Computed values

[r²SCAN] orthorhombic Sc₃SbO₇ in Cmcm: mean Bader effective charge QB of Sc = 2.14 e, mean Bader effective charge QB of Sb = 3.12 e, mean Bader effective charge QB of O = -1.36 e
[r²SCAN] Sc2Pt9In in P4/mmm: mean Bader effective charge QB of Sc = 1.72 e, mean Bader effective charge QB of Pt = -0.51 e, mean Bader effective charge QB of In = 1.12 e